{"formula": "GST-124 (GeSb2Te4)", "sg": "No. 55", "xc": "r2SCAN+rVV10", "electron mass (along b) [m_e]": 0.21, "electron mass (along c) [m_e]": 0.38, "electron mass (along a) [m_e]": 0.42}
{"formula": "Ba2HgO3", "sg": "R-3m", "xc": "DFT (r2SCAN)", "electron mass (in the ab plane) [m_e]": 0.95, "electron mass (along c) [m_e]": 5.6}
{"formula": "K2MoI4O14", "sg": "No. 15", "xc": "DFT (r2SCAN)", "electron mass (along c) [m_e]": 0.77, "electron mass (along b) [m_e]": 3.7, "electron mass (normal to the bc plane) [m_e]": 26}
{"formula": "C16H16N6O12", "sg": "P-1", "xc": "r2SCAN+rVV10", "electron mass (at 5° from [110]) [m_e]": 1.9, "electron mass (at 16° from [1−10]) [m_e]": 4.5, "electron mass (at 7° from the normal to the ab plane) [m_e]": 14}
{"formula": "orthorhombic perovskite yttrium indate", "xc": "DFT (r2SCAN)", "electron mass (along a) [m_e]": 0.38, "electron mass (along c) [m_e]": 0.40, "electron mass (along b) [m_e]": 0.42}
{"formula": "Na3TmBr6", "sg": "No. 5", "xc": "r2SCAN+rVV10", "electron mass (at 15° from the normal to the bc plane) [m_e]": 1.4, "electron mass (along b) [m_e]": 1.6, "electron mass (at 15° from c) [m_e]": 1.8}
{"formula": "K2Y2NpSe6", "sg": "No. 12", "xc": "r2SCAN+rVV10", "electron mass (along b) [m_e]": 2.3, "electron mass (along a) [m_e]": 5.7}
{"formula": "C12H15ClO3", "sg": "No. 4", "xc": "r2SCAN+rVV10", "electron mass (along b) [m_e]": 3.6, "electron mass (at 3° from the normal to the bc plane) [m_e]": 7.3, "electron mass (at 3° from c) [m_e]": 42}
{"formula": "Rb3NdDy2S6", "sg": "No. 12", "xc": "r2SCAN+rVV10", "electron mass (along b) [m_e]": 0.50, "electron mass (along a) [m_e]": 0.50, "electron mass (normal to the ab plane) [m_e]": 0.69}
{"formula": "LiY2NbO6", "sg": "No. 14", "xc": "DFT (r2SCAN)", "electron mass (along b) [m_e]": 1.0, "electron mass (at 25° from the normal to the bc plane) [m_e]": 1.7, "electron mass (at 5° from [10−1]) [m_e]": 2.0}
{"formula": "KBaCuBr4", "sg": "No. 11", "xc": "r2SCAN+rVV10", "electron mass (at 3° from c) [m_e]": 0.35, "electron mass (along b) [m_e]": 0.36, "electron mass (at 3° from the normal to the bc plane) [m_e]": 0.46}
{"formula": "CsRbHfO3", "sg": "No. 63", "xc": "DFT (r2SCAN)", "electron mass (along b) [m_e]": 0.38, "electron mass (along a) [m_e]": 0.46, "electron mass (along c) [m_e]": 0.49}
{"formula": "K2MgCdAs2", "sg": "No. 115", "xc": "r2SCAN+rVV10", "electron mass (in the ab plane) [m_e]": 0.13, "electron mass (along c) [m_e]": 0.18}
{"formula": "TlV5Se8", "sg": "No. 8", "xc": "DFT (r2SCAN)", "electron mass (at 23° from c) [m_e]": 1.9, "electron mass (at 10° from [101]) [m_e]": 2.3, "electron mass (along b) [m_e]": 5.9}
{"formula": "RbNaTl2Br4", "sg": "No. 10", "xc": "r2SCAN+rVV10", "electron mass (at 15° from [101]) [m_e]": 0.48, "electron mass (along b) [m_e]": 0.61, "electron mass (at 15° from [10−1]) [m_e]": 0.89}
{"formula": "rubidium hexachloroantimonate(V) (RbSbCl6)", "sg": "No. 15", "xc": "r2SCAN+rVV10", "electron mass (at 14° from the normal to the bc plane) [m_e]": 1.6, "electron mass (at 14° from c) [m_e]": 3.6, "electron mass (along b) [m_e]": 4.0}
{"formula": "K2H4TeO6", "sg": "No. 15", "xc": "r2SCAN+rVV10", "electron mass (at 6° from the normal to the ab plane) [m_e]": 0.54, "electron mass (at 6° from a) [m_e]": 0.61, "electron mass (along b) [m_e]": 0.63}
{"formula": "Li2CdCl4", "sg": "No. 74", "xc": "DFT (r2SCAN)", "electron mass (along b) [m_e]": 0.43, "electron mass (along a) [m_e]": 0.45, "electron mass (along c) [m_e]": 0.48}
{"formula": "RbV(SO4)2", "sg": "No. 148", "xc": "r2SCAN+U", "electron mass (in the ab plane) [m_e]": 5.8}
{"formula": "LiCrHfS4", "sg": "No. 74", "xc": "DFT (r2SCAN)", "electron mass (along b) [m_e]": 0.32, "electron mass (along a) [m_e]": 0.78, "electron mass (along c) [m_e]": 2.8}
{"formula": "PbAu2F8", "sg": "No. 97", "xc": "DFT (r2SCAN)", "electron mass (in the ab plane) [m_e]": 3.0, "electron mass (along c) [m_e]": 1.1}
{"formula": "Mg3Co2O7", "sg": "No. 36", "xc": "r2SCAN+U", "electron mass (along b) [m_e]": 0.78, "electron mass (along c) [m_e]": 0.93}
{"formula": "Mg2InWO6", "sg": "No. 1", "xc": "r2SCAN+U", "electron mass (at 4° from the normal to the bc plane) [m_e]": 0.95, "electron mass (along c) [m_e]": 1.3, "electron mass (at 24° from the normal to the ac plane) [m_e]": 1.8}
{"formula": "ZnMnIn2O6", "sg": "No. 146", "xc": "r2SCAN+U", "electron mass (in the ab plane) [m_e]": 1.8, "electron mass (along c) [m_e]": 1.2}
{"formula": "BiH4Cl", "sg": "No. 11", "xc": "r2SCAN+rVV10", "electron mass (along a) [m_e]": 0.061, "electron mass (along b) [m_e]": 1.4, "electron mass (normal to the ab plane) [m_e]": 9.9}
{"formula": "Sr2LaF8", "sg": "No. 71", "xc": "DFT (r2SCAN)", "electron mass (along b) [m_e]": 2.0}
{"formula": "Mg4Mn5Te3O18", "sg": "C2/c", "xc": "r2SCAN+U", "electron mass (along b) [m_e]": 0.38, "electron mass (at 11° from the normal to the ab plane) [m_e]": 0.41, "electron mass (at 11° from a) [m_e]": 0.42}
{"formula": "Nd3NS3", "sg": "No. 62", "xc": "DFT (r2SCAN)", "electron mass (along b) [m_e]": 0.32, "electron mass (along c) [m_e]": 0.82, "electron mass (along a) [m_e]": 0.94}
{"formula": "RaH2SiP4O14", "sg": "No. 2", "xc": "DFT (r2SCAN)", "electron mass (at 24° from b) [m_e]": 0.46, "electron mass (at 3° from a) [m_e]": 0.52, "electron mass (at 18° from the normal to the ab plane) [m_e]": 0.58}
{"formula": "KCdSeF", "sg": "No. 186", "xc": "r2SCAN+rVV10", "electron mass (in the ab plane) [m_e]": 0.18, "electron mass (along c) [m_e]": 0.62}
{"formula": "YAgTe2", "sg": "P3m1", "xc": "r2SCAN+rVV10", "electron mass (in the ab plane) [m_e]": 0.56, "electron mass (along c) [m_e]": 1.2}
{"formula": "SrLaBi2S6", "sg": "No. 14", "xc": "r2SCAN+rVV10", "electron mass (at 6° from the normal to the bc plane) [m_e]": 0.19, "electron mass (at 6° from c) [m_e]": 1.7, "electron mass (along b) [m_e]": 18}